## Y₂HfRh₃ intermetallic (P3̄m1)
r2SCAN results
wavelength (dip in reflectance): 410 nm
reflectance (dip in reflectance): 34 %

## calcium manganese oxide (Ca₂Mn₂O₅) (Cm)
r²SCAN+U results
states at the Fermi level: 0.064 per eV per atom

## strontium ruthenium silicide (SrRuSi₃) (I4mm)
r2SCAN results
reflectance (450 nm): 49 %
reflectance (550 nm): 56 %
reflectance (633 nm): 64 %
reflectance (650 nm): 65 %

## BaPdPt2 (R-3m)
r2SCAN results
absorption of a small sphere in water (400 to 700 nm): 16 μm²/μm³
absorption of a small sphere in water (700 to 1350 nm): 5.1 μm²/μm³

## Y4Se3S2 (C2/m)
r²SCAN+rVV10 results
shear modulus: 37.1 GPa
Young's modulus: 92.7 GPa
Poisson ratio: 0.25
density: 4.80 g/cm³
hydrostatic bulk modulus: 61.1 GPa
universal anisotropy index: 1.1

## Sc₄Cu₃Ga₁₆ intermetallic (P4/mmm)
r2SCAN results
colour CIELAB (L*): 85
colour CIELAB (a*): -1
colour CIELAB (b*): 0.00
colour CIELAB (C*): 1

## Ni₅Pt₆Zn intermetallic (Cmmm)
r2SCAN results
states at the Fermi level: 0.81 per eV per atom

## rubidium magnesium mercury fluoride (Rb₂MgHgF₆) (Fm3̄m)
r2SCAN results
electron effective mass: 0.65 m_e

## garnet-type Co₃Al₂Si₃O₁₂
r²SCAN+U results
mean Bader charge (Co): 1.46 e
mean Bader charge (Al): 2.61 e
mean Bader charge (Si): 3.31 e
mean Bader charge (O): -1.63 e

## silver hafnium bromide (Ag₂HfBr₆) (R3̄)
HSE06 results
computed band gap: 3.61 eV

## rubidium lithium lead sulfide (RbLiPbS₂) (C2/m)
r²SCAN+rVV10 results
hole density of states mass: 4.9 m_e
effective density of valence states at 300 K: 2.7e+20 per cm³
distance to the next valence band: 0.21 eV

## SrVHTeO₆ (P2₁/c)
r2SCAN results
volume: 14.2 Å³/atom

## La₂MgRu intermetallic (Cmcm)
r²SCAN+rVV10 results
absorption of a small sphere in water (400 to 700 nm): 18 μm²/μm³
absorption of a small sphere in water (700 to 1350 nm): 5.9 μm²/μm³

## cesium cerium promethium sulfide (Cs₂CePmS₄) (P2/m)
r²SCAN+rVV10 results
remark: 4f levels left out
energy above hull: 3 meV/atom
density: 4.56 g/cm³
net moment without the 4f moments of Pm: 1 μB per formula unit

## NbMoRhPt intermetallic (Pmmm)
r2SCAN results
formation energy: -0.47 eV/atom

## MnGa2S4 (Pm)
r2SCAN results
electron mass (along b): 0.48 m_e
electron mass (at 4° from c): 0.60 m_e
electron mass (at 4° from the normal to the bc plane): 1.4 m_e

## HfRh6Si4 (P-6m2)
r2SCAN results
elastic constant (C11): 357 GPa
elastic constant (C12): 153 GPa
elastic constant (C13): 198 GPa
elastic constant (C33): 328 GPa
elastic constant (C44): 111 GPa

## UCl₄F (I4/m)
r²SCAN+rVV10 results
nearest neighbours (U–F): 2.23 Å
nearest neighbours (U–Cl): 2.47 Å

## ScTiCoNi intermetallic (F4̄3m)
r2SCAN results
electrons per atom (filled shells, Ni 3d): 8.8
band centre from the Fermi level (filled shells, Ni 3d): -2.71 eV

## scandium indium oxide (Sc₃InO) (Cmcm)
r2SCAN results
interband ε2 (3 eV): 9.1
interband ε2 (5 eV): 6.9

## YAuOS (P222₁)
r²SCAN shifted to the HSE06 gap results
refractive index at 589 nm (along a): 2.44
refractive index at 589 nm (along b): 2.46
refractive index at 589 nm (along c): 2.43

## Ag₂Nb₃AsS₆ (Amm2)
r2SCAN results
plasma frequency: 2.30 eV
rms Fermi velocity: 2.58 ×10⁵ m/s
resistivity times mean free path: 25.9 ×10⁻¹⁶ Ω m²
lowest plasma frequency: 1.46 eV
highest plasma frequency: 2.65 eV
resistivity times mean free path along best axis: 18.9 ×10⁻¹⁶ Ω m²

## Y2MnRu3 (R-3m)
r2SCAN results
formation energy: -0.31 eV/atom

## barium selenite (P2₁/m)
GW (G₀W₀@r²SCAN) results
computed band gap: 6.55 eV